DFT results

HSE06 hybrid DFT predicts that ZnTlAlSe3Te (P1) (-1.5% biaxial strain in the (001) plane) (remark: without LO-TO splitting) has a highest zone-center phonon of 361 cm-1.